Simulation summary

- Ru_W with an adjacent Se vacancy in freestanding single-layer 2H-WSe2: r²SCAN+rVV10 (remark: such values missed their lab check) transition level ε(+/0) measured from the VBM 0.07 eV, transition level ε(+/0) measured down from the CBM 1.63 eV, vacuum-aligned ε(+1/0) -5.27 eV, transition level ε(0/-) measured from the VBM 1.52 eV, transition level ε(0/-) measured down from the CBM 0.18 eV, vacuum-aligned ε(0/-1) -3.82 eV
- 3C-silicon carbide [F-43m, cubic], Na_Si center: HSE06 transition level ε(0/-) measured from the VBM 1.64 eV, transition level ε(0/-) measured down from the CBM 0.59 eV
- gallium nitride, K_Ga center, net spin moment: 2 μB for charge 0, 1 μB for charge -1: DD-r²SCAN (remark: the spin is unsure) transition level ε(0/-) measured from the VBM 1.47 eV, transition level ε(0/-) measured down from the CBM 2.22 eV
- Te interstitial inside the layer of free-standing monolayer 2H-MoTe2: r²SCAN+rVV10 (remark: the same atoms are lower as another defect; an unsure charge correction; such values missed their lab check) transition level ε(-/2-) measured from the VBM 1.76 eV, transition level ε(-/2-) measured down from the CBM -0.59 eV, vacuum-aligned ε(-1/-2) -3.32 eV
- P_S in free-standing monolayer 1T-ZrS2: dielectric-dependent range-separated hybrid r²SCAN (remark: one charge is never the lowest in HSE06 (negative U); such values missed their lab check) transition level ε(+/0) measured from the VBM 1.30 eV, transition level ε(+/0) measured down from the CBM 1.55 eV, vacuum-aligned ε(+1/0) -6.20 eV, transition level ε(0/-) measured from the VBM 1.13 eV, transition level ε(0/-) measured down from the CBM 1.73 eV, vacuum-aligned ε(0/-1) -6.38 eV
- O on B's site beside Cl on N's site in free-standing monolayer h-BN: r²SCAN+rVV10 (remark: the same atoms are lower as another defect; such values missed their lab check) transition level ε(+/0) measured from the VBM 0.74 eV, vacuum-aligned ε(+1/0) -5.30 eV, transition level ε(0/-) measured from the VBM 2.80 eV, vacuum-aligned ε(0/-1) -3.24 eV
- SH incorporated substitutionally on the selenium sublattice of a free-standing InSe monolayer: rev-vdW-DF2 (remark: depends on the cell's size; one charge is never the lowest in HSE06 (negative U); such values missed their lab check) transition level ε(0/-) measured from the VBM 1.00 eV, transition level ε(0/-) measured down from the CBM 0.46 eV, vacuum-aligned ε(0/-1) -5.15 eV
- O interstitial in amorphous In-Ga-Zn-O (In:Ga:Zn = 2:1:3), at a site where it rests at charge 0 as a peroxide ion, with O bonded to Zn at 1.95 Å, Zn at 2.13 Å, In at 2.24 Å, and O bonded to Zn at 2.02 Å, Ga at 2.16 Å, Zn at 2.47 Å: r2SCAN (remark: a learned potential made the glass; not checked against measurements, and a related check on crystals missed; one site in one model; includes a lasting rearrangement of the glass) transition level ε(0/2-) measured from the VBM 0.66 eV
- ferroelectric orthorhombic hafnium oxide, V_Hf center, lowest-energy configuration for each charge state: r2SCAN (remark: a doubtful state; not checked against measurements) transition level ε(2-/4-) measured from the VBM 1.12 eV, pressure derivative of the (-2/-4) level position above the valence-band maximum 17 meV/GPa, pressure coefficient of the (-2/-4) transition level relative to the conduction band, as depth below the CBM -5 meV/GPa
- HfZrO4 [Pc], Si on Hf's site next to interstitial O, an ordered alloy, in its lowest form at each charge: HSE06 (remark: not checked against measurements) transition level ε(2+/0) measured from the VBM 1.25 eV, pressure derivative of the (+2/0) level position above the valence-band maximum -15 meV/GPa, pressure coefficient of the (+2/0) transition level relative to the conduction band, as depth below the CBM 26 meV/GPa
- substrate-free 1L 2H-WS2 with one K adatom: HSE06 (remark: a shallow level, mostly set by the cell's size; depends on the cell's size; such values missed their lab check) transition level ε(+/0) measured from the VBM 1.92 eV, transition level ε(+/0) measured down from the CBM 0.44 eV, vacuum-aligned ε(+1/0) -4.20 eV
- monoclinic arsenic telluride, Zn_i center: r²SCAN+rVV10 with HSE06 band edges (remark: a lower state may be missing; spin-orbit coupling matters here, and is left out; this method missed its lab check) transition level ε(2+/0) measured from the VBM 0.39 eV, transition level ε(2+/0) measured down from the CBM 0.37 eV